formula  symmetry  system  measured  theory  remark  result
intermetallic Ni3Fe  P4/mmm  -  Ni3Fe (Cu3Au type, Pm-3m): ordered moment 2.97 μB (for Fe, ordered, neutron diffraction)  GGA-PBEsol  -  near-Fermi-level density of states (DOS, window half-width ≈ 0.2 eV) 1.203 states/eV per atom; average vF 2.723 10⁵ m/s; spin polarisation near the Fermi level -65.79 %; maximum site-projected spin moment 2.593 μB
niobium telluride Nb2Te3  C2/m  (100)-oriented surface, 6.2 Å slab  -  DFT-LDA  -  calculated energy band gap 0.00 eV
SrCrMn2F8  Cmmm  -  -  r2SCAN+rVV10  not the ground state; doubtful  harmonic mean of the directional hole effective masses 3.393 m₀
intermetallic Mg4Pt2Ag(10-11) surface  R-3m  11.5 Å slab  -  TM  doubtful  near-Fermi-level density of states (DOS, window half-width ≈ 0.2 eV) 0.371 states/eV per atom
intermetallic Pd3Ni7  P-6m2  -  -  PBEsol+DMFT  -  largest local d moment surviving at long times in the paramagnet 0.523 μB; maximum equal-time d-shell moment 1.057 μB
SrRh6Ge3Si  P-6m2  -  -  MS1  -  near-Fermi-level density of states (DOS, window half-width ≈ 0.4 eV) 0.390 states/eV per atom
hafnium zirconium tantalum nitride Hf9Zr13Ta2N24  P31m  middle dopant–dopant configuration  -  GGA-PBEsol  -  near-Fermi-level density of states (DOS, window half-width ≈ 0.4 eV) 0.272 states/eV per atom
Mg4STe3  Pmn21  Sb at the Mg position (site 3 of 3), 1 of 16 replaced  -  GGA-PBEsol  doubtful  calculated largest Eg near the Fermi energy 1.108 eV
WV2O6  P42/mnm  (001) surface, 8.6 Å film  -  GGA-PBEsol  -  vacuum work function 3.73 eV
intermetallic CaHg2(11-20) surface  P6/mmm  7.3 Å slab  -  TASK  -  vacuum work function 3.16 eV
francium lead antimonide FrPbSb  C2/m  -  -  r²SCAN  -  mean atomic volume 44.9 Å³ per atom
Nb4GeSe8  P-1  neutral Ge-on-Nb antisite (site 1 of 2), 26-atom cell, from the pure elements  -  r2SCAN+rVV10  -  defect formation enthalpy ΔHf 3.75 eV
intermetallic MgScZr  P4/nmm  -  -  SCAN  -  near-Fermi-level density of states (DOS, window half-width ≈ 0.4 eV) 0.919 states/eV per atom
intermetallic Fe3Ni2Cu  C2  -  -  HSEsol  -  magnetization M 1.82 μB/atom
lithium magnesium zinc nitride Li2MgZnN2  R3m  -  -  SCAN+rVV10  doubtful: it includes the strain energy of another functional's geometry  ΔEf -0.67 eV per atom
auricupride (AuCu3)  -  Ir at the Cu position, 1 of 24 replaced  -  GGA-PBEsol  doubtful  substitution energy E_sub 0.73 eV